Calculated properties

With r²SCAN, we obtain for Mg2CrO4 (Pbcm) a bulk modulus K of 145 GPa. Calculations on rhombohedral Ga2SnTe (gallium tin telluride) (R3m, rhombohedral) with r2SCAN+rVV10 yield a bulk modulus K of 45 GPa. With GGA-PBEsol, we obtain for tetragonal intermetallic Hf3Ti2Co2Pd13 (P4/mmm, tetragonal) a bulk modulus K of 205 GPa. With r²SCAN, we obtain for tetragonal Ga4Fe4MnCd3S16 (P-42m, tetragonal) a bulk modulus K of 41 GPa. With r2SCAN+rVV10, we obtain for rhombohedral Ga3SbSe3 (R3m, rhombohedral) a bulk modulus K of 49 GPa. With r2SCAN+U, we obtain for monoclinic Li2Ni3O5 (lithium nickel oxide) (C2/m, monoclinic) a bulk modulus K of 153 GPa. With r²SCAN, we obtain for orthorhombic HfPtSi (hafnium platinum silicide) (Pnma, orthorhombic) a bulk modulus K of 206 GPa. Calculations on orthorhombic AuF4 (gold fluoride) (Fdd2, orthorhombic) with r2SCAN+rVV10 yield a bulk modulus K of 38 GPa. Calculations on monoclinic BiAg2XeF11 (C2/c, monoclinic) with r2SCAN+rVV10 yield a bulk modulus K of 24 GPa. Calculations on tetragonal V7Mn5C4 (vanadium manganese carbide) (P4/mmm, tetragonal) with GGA-PBEsol yield a bulk modulus K of 267 GPa. With r2SCAN+U, we obtain for hexagonal FeAlRh2O6 (iron aluminum rhodium oxide) (P-6m2, hexagonal) a bulk modulus K of 230 GPa. With r²SCAN, we obtain for monoclinic Bi3OsO7 (bismuth osmium oxide) (P21, monoclinic) a bulk modulus K of 114 GPa. Calculations on monoclinic intermetallic Fe7Co3Al10 (P2/m, monoclinic) with GGA-PBEsol yield a bulk modulus K of 191 GPa. Calculations on monoclinic LiNdBe2F8 (lithium neodymium beryllium fluoride) (P21, monoclinic) with r²SCAN yield a bulk modulus K of 51 GPa. Calculations on NbVO5 (C2/m) with r²SCAN yield a bulk modulus K of 108 GPa. With r2SCAN+rVV10, we obtain for LiAc2AgAs2Te (R3m) a bulk modulus K of 54 GPa. With r2SCAN+U+rVV10, we obtain for orthorhombic Tl3MnO6 (thallium manganese oxide) (Ibca, orthorhombic) a bulk modulus K of 139 GPa. With r²SCAN, we obtain for cubic intermetallic Ti7Mn8Ga (Pm-3m, cubic) a bulk modulus K of 62 GPa. Calculations on orthorhombic MgAl2Se4 (magnesium aluminum selenide) (Pnma, orthorhombic) with r²SCAN yield a bulk modulus K of 58 GPa. With r²SCAN, we obtain for hexagonal HfN (hafnium nitride) (P63/mmc, hexagonal) a bulk modulus K of 276 GPa. Measurements on HfN (Fm-3m) find a bulk modulus of 260 GPa. With r²SCAN, we obtain for tetragonal YVO4 (yttrium vanadium oxide) (P4/nbm, tetragonal) a bulk modulus K of 153 GPa. When YVO4 (I41/amd) is measured, the bulk modulus is 138 GPa. With GGA-PBEsol, we obtain for Sr7Ni2Pd15 (P-3m1) a bulk modulus K of 103 GPa. With r²SCAN, we obtain for orthorhombic Y3Fe4Si6 (yttrium iron silicide) (Cmmm, orthorhombic) a bulk modulus K of 121 GPa. Calculations on monoclinic Ti3VO5 (titanium vanadium oxide) (Cm, monoclinic) with r²SCAN yield a bulk modulus K of 193 GPa. With r²SCAN, we obtain for hexagonal Zr2TiO6 (zirconium titanium oxide) (P-62m, hexagonal) a bulk modulus K of 291 GPa. With r²SCAN, we obtain for rhombohedral Li2PO3F (R-3, rhombohedral) a bulk modulus K of 48 GPa. With r²SCAN, we obtain for rhombohedral Ta11Au2C9 (tantalum gold carbide) (R3m, rhombohedral) a bulk modulus K of 280 GPa. Calculations on orthorhombic intermetallic LaCo4Ru (Cmmm, orthorhombic) with GGA-PBEsol yield a bulk modulus K of 143 GPa. With r²SCAN, we obtain for cubic Sc2RhSb (scandium rhodium antimonide) (Fm-3m, cubic) a bulk modulus K of 107 GPa. Calculations on tetragonal intermetallic FeCoIrPt (P42/mmc, tetragonal) with r²SCAN yield a bulk modulus K of 236 GPa. Calculations on trigonal Ni11Sb (nickel antimonide) (P-3m1, trigonal) with r²SCAN yield a bulk modulus K of 200 GPa. Calculations on orthorhombic Au2BaGeS4 (C2221, orthorhombic) with r²SCAN yield a bulk modulus K of 34 GPa.